{"formula": "Mg5Pb", "sg": "P-62m, hexagonal", "xc": "PBEsol", "calculated band gap Eg [eV]": 0.00}
{"formula": "HfZrCN", "sg": "P4/mmm", "case": "Pb substituting for Hf, 1 in 8", "xc": "PET-MAD-S 1.6 (machine-learned potential)", "ΔE_sub [eV]": 6.34}
{"formula": "ScNbAl2Sb2", "sg": "F222, orthorhombic", "xc": "PET-OMat-S (machine-learned potential)", "V/N [Å³ per atom]": 19.9}
{"formula": "L10 NiFe", "case": "(110) slab, 10.5 Å film", "xc": "r2SCAN", "WF [eV]": 4.58}
{"formula": "orthorhombic CaMnO3", "xc": "PBEsol", "remark": "not the ground state", "V/N [Å³ per atom]": 10.2}
{"formula": "SrGa2", "sg": "P6/mmm, hexagonal", "case": "substitutional Ca impurity at the Sr site, 1 in 8", "xc": "vdW-DF2", "remark": "doubtful: it includes the strain energy of another functional's geometry", "ΔE_sub [eV]": 0.27}
{"formula": "AuGaTe2", "sg": "P3m1, trigonal", "xc": "PET-OMat-S (machine-learned potential)", "remark": "without LO-TO splitting", "ω_max(Γ) [cm^-1]": 184}
{"formula": "Bi2Sb2As3Br3", "sg": "Cm, monoclinic", "xc": "PBE+D3(BJ)", "ΔEf [eV/atom]": -0.22}